DFT results

Within r2SCAN on HSE06 geometries, the N_{i} defect in monoclinic InGaZnO4 (P2/m) (Ga and Zn ordered in rows, charge +2, spin 1/2, about Cs symmetry, nucleus: N with 2 O at 1.33 to 1.36 Å and 1 In at 2.20 Å, part of the defect and with the most spin) is found to have a CQ(¹⁴N) of 5.23 MHz and a site spin magnetisation (Voronoi-cell integration) of 0.660 electrons.
Within HSE06 (partly with r2SCAN force constants) + T-matrix and Boltzmann transport, P on N's site in β-Si3N4 (P63/m) (6h N site, neutral, P relaxed off the site, 1e20 defects/cm³, averaged over directions) (remark: the same calculation in r2SCAN missed its lab check; may not be converged in the phonon mesh; this method makes the pure crystal's conductivity far too high) is found to have a lattice thermal conductivity κL at 300 K in the mass-only approximation for defect scattering of 165 W/(m·K) and a lattice thermal conductivity at 300 K with defect scattering from force-constant changes only of 120 W/(m·K).